With r2SCAN, we obtain for a neutral missing C atom in Hf<sub>2</sub>ZrCN<sub>2</sub> (space group P-3m1, #164) (24-atom cell) a mean outward relaxation of the nearest neighbours around the defect of 0.054 Å and a maximum atomic displacement in the host lattice of 0.055 Å.
Calculations on a neutral Ta-on-Nb antisite in TaNb2C3 (space group Immm) (30-atom cell) with PBE yield a mean outward relaxation of the nearest neighbours around the defect of -0.013 Å and a maximum atomic displacement in the host lattice of 0.014 Å.
With r2SCAN+D3(BJ), we obtain for a neutral S antisite on the Mo site (next to 6 Se) in W<sub>2</sub>Mo<sub>3</sub>S<sub>3</sub>Se<sub>7</sub> (space group Cm, #8) (30-atom cell) a mean outward relaxation of the nearest neighbours around the defect of 0.064 Å and a maximum atomic displacement in the host lattice of 0.152 Å.
With PBEsol, we obtain for a neutral Co vacancy in B2 CoAl (space group Pm-3m) (32-atom cell) a mean outward relaxation of the nearest neighbours around the defect of -0.063 Å and a maximum atomic displacement in the host lattice of 0.063 Å.
Calculations on a neutral missing N atom (next to 2 Mo and 4 W) in ordered W<sub>0.5</sub>Mo<sub>0.5</sub>N (space group Pmm2, #25) (32-atom cell) with PBE yield a mean outward relaxation of the nearest neighbours around the defect of -0.026 Å and a maximum atomic displacement in the host lattice of 0.057 Å.
With PBE, we obtain for a neutral As antisite on the Al site in CuAu-I In<sub>0.5</sub>Al<sub>0.5</sub>As (under +2% of biaxial strain in the (001) plane, 32-atom cell) a mean outward relaxation of the nearest neighbours around the defect of 0.132 Å and a maximum atomic displacement in the host lattice of 0.133 Å.
Calculations on a neutral missing S atom (site 2 of 3) in ordered WS<sub>1.5</sub>Se<sub>0.5</sub> (space group P3m1, #156) (24-atom cell) with rev-vdW-DF2 yield a mean outward relaxation of the nearest neighbours around the defect of -0.053 Å and a maximum atomic displacement in the host lattice of 0.062 Å.
With PBEsol, we obtain for a neutral missing Ga atom in Ag<sub>2</sub>InGaO<sub>4</sub> (space group P2/m, #10) (32-atom cell) a mean outward relaxation of the nearest neighbours around the defect of 0.325 Å and a maximum atomic displacement in the host lattice of 0.381 Å.